Computed values

m-HfO2 (-111) slab in vacuum (P21/c, 2 cation layers), with 4 H2O taken up on each face per 44 Å² cell / r2SCAN+rVV10 (remark: not checked against measurements) / effective coordination number in cation layer 1 from the surface, averaged over both faces: 6.7
In2O3 (amorphous), In atom (bonded to 5 O; 3.90 Å from the defect) at an O vacancy (charge +2; the missing O was bonded to 3 In; nearest metals In at 2.4 Å, In at 2.6 Å, In at 2.8 Å, In at 3.8 Å and In at 3.9 Å) / HSE06 on r2SCAN geometries (remark: such values missed their lab check, which had only other elements; a learned potential made the glass) / ¹¹⁵In quadrupolar coupling constant C_Q: -316 MHz
dissociation of adsorbed Al(CH3)2Cl into adsorbed Al(CH3)Cl and CH3 on Al-terminated θ-CuAl2(001) with 2.2 preadsorbed acetylacetonate ligands per nm², 1.83 nm² cell, acac: acetylacetonate / rev-vdW-DF2 (remark: the layer has a lower arrangement that the search missed; the surface itself rearranges) / stretched Al-C bond length in the TS geometry (bond breaking): 2.52 Å / magnitude of the TS imaginary frequency with the slab atoms held fixed: 138 1/cm / Bader charge on the adsorbate in the transition state (net): -0.52 e / zero-point vibrational energy correction to the forward reaction barrier: -0.01 eV
reaction TiCl2* + H* → TiCl* + HCl* on Si/Ti-terminated C54-TiSi2(131) (axes a < b < c) / RPBE//rev-vdW-DF2 (remark: freeing the products takes more than this barrier; the saddle is mainly another motion than the bond's breaking; a reactant or product has no intact minimum) / E_TS − E_IS, with the reactants adsorbed separately as the initial state: 2.84 eV
an isolated pair of neutral C and Ag atoms, lowest electronic state found, head-on collision, by centre-of-mass energy / scalar-relativistic MP2 (remark: not checked against measurements) / turning-point distance for a collision energy of 1 eV: 1.499 Å / turning-point distance for a collision energy of 3 eV: 1.407 Å / turning-point distance for a collision energy of 10 eV: 1.240 Å / turning-point distance for a collision energy of 30 eV: 1.041 Å / turning-point distance for a collision energy of 100 eV: 0.812 Å / turning-point distance for a collision energy of 300 eV: 0.619 Å
aqueous [FeF6]³⁻, octahedral, sextet / B3LYP-D4/C-PCM with no outer waters / ZPVE: 24.3 kJ/mol / harmonic frequency ω of the symmetric stretching vibration of the bonds around Fe: 451 1/cm / CN of Fe: 6
threefold-coordinated Si atom bonded to two Si and one O, close to the interface of HfO2/SiO2 on Si(001), 0.5 Å into the Si from interface 4, the lower (001) face of Si against SiO2, total charge 0, reaction: Si-H + H′2 → Si-H′ + HH′ / HISS (remark: one path at one site in one model; the reactants have a lower arrangement; the same calculation in HSE06 missed its lab check) / initial-state energy E_IS referenced to the isolated neutral passivated dangling bond and H2(g): 0.49 eV
the second transition state in the aqueous cleavage of the Si-C bond of SiF3-CH3 (a cluster model of a low-k organosilicate) by water (helped by NH3), 3 further explicit waters, etchant at 1 mol/L, associative path; at this point: Si-O forms, Si-C breaks and H transfer / B3LYP-D4/C-PCM / d(Si–C) for the bond to the leaving group: 2.178 Å / magnitude of the imaginary frequency ν‡: 1475 1/cm / length of the forming Si–O bond: 1.888 Å / ∠(forming bond, bond to LG): 78 deg